Relaxed structures from a DFT study of the reaction Ru(EtCp)2* → Ru(cyclo[C(CHCH3)CHCHCHCH])(EtCp)* + H* on Al-terminated RuAl(100) precovered with 1.9 (EtCp) per nm²

They can include metastable forms and reference structures, such as a clean host or a free molecule. Learned potentials proposed many of the starting structures, and made any amorphous part.

A slab (Al72C21H27Ru54), relaxed in rev-vdW-DF2 with the first 72 atoms held:
174
Lattice="12.6974 0 0 0 12.6974 0 0 0 30" pbc="T T F"
Al 0 0 6
Al 4.233 0 6
Al 8.465 0 6
Al 2.116 2.116 6
Al 6.349 2.116 6
Al 10.581 2.116 6
Al 0 4.233 6
Al 4.233 4.233 6
Al 8.465 4.233 6
Al 2.116 6.349 6
Al 6.349 6.349 6
Al 10.581 6.349 6
Al 0 8.465 6
Al 4.233 8.465 6
Al 8.465 8.465 6
Al 2.116 10.581 6
Al 6.349 10.581 6
Al 10.581 10.581 6
Ru 2.116 0 7.496
Ru 6.349 0 7.496
Ru 10.581 0 7.496
Ru 0 2.116 7.496
Ru 4.233 2.116 7.496
Ru 8.465 2.116 7.496
Ru 2.116 4.233 7.496
Ru 6.349 4.233 7.496
Ru 10.581 4.233 7.496
Ru 0 6.349 7.496
Ru 4.233 6.349 7.496
Ru 8.465 6.349 7.496
Ru 2.116 8.465 7.496
Ru 6.349 8.465 7.496
Ru 10.581 8.465 7.496
Ru 0 10.581 7.496
Ru 4.233 10.581 7.496
Ru 8.465 10.581 7.496
Al 0 0 8.993
Al 4.233 0 8.993
Al 8.465 0 8.993
Al 2.116 2.116 8.993
Al 6.349 2.116 8.993
Al 10.581 2.116 8.993
Al 0 4.233 8.993
Al 4.233 4.233 8.993
Al 8.465 4.233 8.993
Al 2.116 6.349 8.993
Al 6.349 6.349 8.993
Al 10.581 6.349 8.993
Al 0 8.465 8.993
Al 4.233 8.465 8.993
Al 8.465 8.465 8.993
Al 2.116 10.581 8.993
Al 6.349 10.581 8.993
Al 10.581 10.581 8.993
Ru 2.116 0 10.489
Ru 6.349 0 10.489
Ru 10.581 0 10.489
Ru 0 2.116 10.489
Ru 4.233 2.116 10.489
Ru 8.465 2.116 10.489
Ru 2.116 4.233 10.489
Ru 6.349 4.233 10.489
Ru 10.581 4.233 10.489
Ru 0 6.349 10.489
Ru 4.233 6.349 10.489
Ru 8.465 6.349 10.489
Ru 2.116 8.465 10.489
Ru 6.349 8.465 10.489
Ru 10.581 8.465 10.489
Ru 0 10.581 10.489
Ru 4.233 10.581 10.489
Ru 8.465 10.581 10.489
Al 4.213 0.001 11.97
Al 8.49 0.01 11.971
Al 2.118 2.117 11.972
Al 6.354 2.134 11.97
Al 10.574 2.108 11.962
Al 0.006 4.235 11.96
Al 4.24 4.232 11.969
Al 8.458 4.222 11.962
Al 2.109 6.33 11.975
Al 6.337 6.346 11.97
Al 10.593 6.355 11.962
Al 4.25 8.461 11.969
Al 8.463 8.48 11.972
Al 12.672 8.46 11.966
Al 2.113 10.61 11.961
Al 6.354 10.557 11.965
Al 10.578 10.576 11.971
Al 0.008 12.689 11.973
Ru 2.107 8.469 13.401
Ru 6.355 12.69 13.405
Ru 0.004 2.115 13.524
Ru 4.257 2.093 13.51
Ru 10.566 4.238 13.488
Ru 2.118 4.265 13.541
Ru 8.471 6.335 13.462
Ru 4.213 6.365 13.518
Ru 12.692 6.364 13.539
Ru 10.605 8.444 13.549
Ru 0.025 10.548 13.531
Ru 4.234 10.583 13.487
Ru 8.437 10.601 13.544
Ru 10.567 12.696 13.539
Ru 8.442 2.14 13.553
Ru 6.379 4.198 13.556
Ru 6.312 8.494 13.555
Ru 2.152 12.681 13.571
Al 2.152 2.127 14.765
Al 10.565 2.132 14.76
Al 4.25 4.231 14.754
Al 12.682 4.253 14.754
Al 6.361 6.356 14.75
Al 8.454 8.436 14.752
Al 10.578 10.564 14.755
Al 0.009 12.672 14.758
Al 8.41 0.028 14.892
Al 8.481 4.294 14.943
Al 10.537 6.328 14.874
Al 2.157 10.529 14.879
Al 6.332 2.035 14.99
Al 2.116 6.421 15.002
Al 0.059 8.435 14.976
Al 4.163 8.474 14.963
Al 6.302 10.629 14.956
Al 4.302 12.673 14.991
C 2.122 7.357 16.84
C 5.225 12.659 16.837
C 6.264 1.144 16.868
C 3.297 8.397 16.858
C 0.838 8.224 16.957
C 6.092 11.378 16.956
C 7.576 0.474 17.153
H 6.037 4.213 17.185
C 8.838 4.753 17.178
H 11.022 5.336 17.25
C 9.981 5.657 17.176
C 2.639 9.703 17.167
H 8.544 9.977 17.224
H 12.186 10.745 17.171
C 1.269 9.565 17.332
C 7.429 11.801 17.328
H 8.928 3.688 17.419
H 8.473 1.012 17.483
C 7.689 5.537 17.532
C 9.501 6.95 17.463
H 0.015 7.796 17.55
H 5.671 10.531 17.519
H 3.184 10.605 17.465
H 6.017 1.896 17.638
C 8.094 6.881 17.632
H 10.113 7.848 17.551
H 4.088 8.146 17.59
H 4.521 0.042 17.686
H 2.202 6.658 17.693
H 5.581 5.801 17.828
H 9.475 11.37 17.805
C 6.338 4.999 17.9
H 7.433 7.718 17.864
C 0.348 10.623 17.861
C 8.485 10.88 17.861
H 0.87 11.596 17.887
H 11.941 9.336 19.245
C 6.323 4.412 19.321
C 12.509 10.279 19.259
C 8.198 10.455 19.31
H 7.04 3.582 19.408
H 7.229 9.941 19.386
H 5.323 4.025 19.57
H 11.84 11.073 19.622
H 8.977 9.769 19.674
H 0.635 10.165 19.979
H 8.168 11.329 19.976
H 6.595 5.175 20.064
